Q: What does DFT-PBEsol give for the band of the antisymmetric Si-C stretch of CH3 bonded to Si (mixed with the rock of CH3 bonded to Si; motion of the slab's own bonds; one mode per cell) at the reacting site before the step O-H* + HfCl4 → O-HfCl3* + HCl on trimethylsilylated α-cristobalite SiO2(101) (2.4 OSiMe3/nm², 2.4 OH/nm²) (1.6 nm² cell) (remark: not checked against measurements; one of several forms of this termination; less sure, as it couples to atoms that were held)?
A: The out-of-plane IR intensity per cell is 0.0 km/mol.

Q: What does DFT-PBEsol give for the band of the Hf-N stretch of N bonded to two C and Hf (mixed with the symmetric Hf-C stretch of CH bonded to two C and Hf; the lower in wavenumber of 2 such; one mode per cell) at the reacting site after the step HfCp(NMe2)3 → Hf(C5H5)(NMe2)2* + NMe2* on bare buckled-dimer Si(100)-p(2×2) surface (1.2 nm² cell) (remark: not checked against measurements; the product may have lower forms)?
A: The out-of-plane IR intensity per cell is 0.1 km/mol.